Calculated properties

1. gas-phase reaction Hf(NEt2)(OMe)3 → Hf(NEt2)(OMe)2 + OMe: r2SCAN-D4//PBE0-D3(BJ) (remark: not checked against measurements) bond-breaking enthalpy at 298 K 459.8 kJ/mol